According to r²SCAN+rVV10, monoclinic NiSnF₈ (No. 12) has a density of 4.62 g/cm³, an energy above competing phases of 44 meV/atom and a cohesive energy of 3.64 eV/atom.
At the r²SCAN+rVV10 level, full-Heusler Fe₂VGa shows a density of 8.02 g/cm³, an energy above competing phases of 12 meV/atom, a cohesive energy of 4.63 eV/atom and a states at Fermi level of 0.35 per eV per atom.
According to PBEsol, trigonal U(HPO₃)₂ (uranium(IV) phosphite) (No. 164) has an energy to lift an f electron into the empty bands, in the Hubbard-I limit of 5.5 eV.
At the r²SCAN+rVV10 level, triclinic ordered Ti₃Sn₂W₁.₅Mo₀.₅O₁₆ (No. 1) shows a shear modulus of 47 GPa and a Young's modulus of 124 GPa.
According to HSE06, cubic Sc₄C₃ (No. 220) has a theoretical least direct gap of 1.03 eV, a density of 3.85 g/cm³ and an energy above competing phases of -39 meV/atom.
According to r²SCAN, orthorhombic SrLaPd₂ (No. 59) has a magnetic moment of 0.00 μB per atom.
According to r²SCAN, the (10-11) surface of Zr2W3Si (P63/mmc) has a work function of 3.50 eV.
At the HSE06 level, CaAl2SiO6 (P-1) shows a theoretical least direct gap of 6.91 eV.
At the r²SCAN level, tetragonal Sm₅Pt₂In (No. 140) shows a density of 9.55 g/cm³, an energy above competing phases of 5 meV/atom and a states at Fermi level of 0.89 per eV per atom.
At the r²SCAN level, rhombohedral Mg₃Sc₆Zr₂Te₁₄Se₂ (No. 160) shows a formation energy of -1.31 eV per atom.
At the PET-MAD corrected by r²SCAN, by classical dynamics level, rhombohedral YCu₃S₃ (No. 148) (element: Cu, temperature: 600, vacancies: 4) (remark: from a line fitted to a curved Arrhenius plot) shows an activation energy of Cu's diffusion with 4% of its sites empty, in dynamics under a potential corrected by DFT of 0.61 eV.
At the r²SCAN level, monoclinic Mn₉Pd₁₀Ge₈ (No. 8) shows a formation energy of -0.40 eV per atom.
According to r²SCAN, triclinic CoAlGeO₅ (No. 2) has a bulk modulus of 242 GPa.
At the r²SCAN level, tetragonal GdMnBi₂ (No. 129) shows a bulk modulus of 59 GPa.
According to r²SCAN, tetragonal TaGeSi (No. 129) has a magnetic moment of 0.00 μB per atom.
According to r²SCAN, a neutral Si vacancy in alpha-Ta5Si3 (I4/mcm) has a change of the net moment by a vacancy of 0.00 μB.
At the r²SCAN level, tetragonal La₂Co₁₄B (No. 136) shows a largest atomic moment of 1.94 μB, a magnetisation of 1.17 T, a size of the spin polarisation at Fermi level of 56 % and a lead of parallel spins over the best other order of 25 meV per magnetic atom. Measurements on La2Co14B (P42/mnm) find a saturation magnetisation of 0.74 T (powder, 300 K).
According to r²SCAN, cubic Mo₆RhGa (No. 200) has a magnetic moment of 0.00 μB per atom.
At the r²SCAN+rVV10 level, orthorhombic K₂NiTe₂ (No. 71) shows a volume of 30.5 Å³ per atom.
At the r²SCAN level, the (131) surface of Fe2PtB2 (Cmmm) shows a surface energy of 2.12 J/m².
At the constrained RPA (on r²SCAN's bands without spin) level, rhombohedral Cu₂Mo₃O₁₂ (No. 167) (bands: r2scan) shows a repulsion U in the frontier d bands by constrained RPA of 1.9 eV, a Hund's coupling J in the frontier d bands by constrained RPA of 0.29 eV, a ratio U/W of the frontier d bands by constrained RPA of 3.66 and a ratio of the cost of moving an electron between two ions to its orbitals' spread by hopping of 3.65.
According to r²SCAN, tetragonal Be₃Al₂P₄ (No. 121) has a shear modulus of 61 GPa and a Young's modulus of 150 GPa.
At the r²SCAN level, cubic Ca₃Sc₂Ti₃O₁₂ (No. 230) shows a formation energy of -3.55 eV per atom.
At the r²SCAN level, ScTiCN (R3m) shows a theoretical band gap of 0.00 eV.
At the r²SCAN level, cubic Li₃PO₄ (trilithium phosphate) (No. 215) shows a magnetic moment of 0.00 μB per atom.
At the r²SCAN level, HfTi2Ru2Ir (P-3m1) shows a density of 12.04 g/cm³, an energy above competing phases of 64 meV/atom, a cohesive energy of 6.75 eV/atom and a states at Fermi level of 0.53 per eV per atom.
At the r²SCAN, with faces that a learned potential relaxed and DFT didn't level, Na2Zn11S12 (P-4m2) shows a formation energy of a 5 nm particle, from slabs that a learned potential relaxed and DFT didn't of -0.916 eV per atom.
At the r²SCAN+U+rVV10 level, tetragonal SrTiO3 (I4/mcm) shows a magnetic moment of 0.00 μB per atom.
At the r²SCAN level, monoclinic Ti₉W₁₁N₂₀ (No. 6) shows a theoretical band gap of 0.00 eV.
According to PBEsol, rhombohedral TiTaIr₃Pt₃ (No. 166) has a bulk modulus of 313 GPa.
At the HSE06 level, orthorhombic LiCu₂PS₄ (No. 31) shows a theoretical band gap of 2.88 eV.
At the r²SCAN+rVV10 level, monoclinic Ba₂CuP₂(401̄) (No. 12) shows a work function of 2.96 eV.